| compound | space group | system | theory | result |
|---|---|---|---|---|
| C4H5BrN2O | P-1, triclinic | under biaxial strain of -3% in the (001) plane | r2SCANh | calculated E_gap 4.87 eV |
| AlFe2Ge | I4/mmm, tetragonal | - | PBEsol | heat of formation -0.32 eV/atom |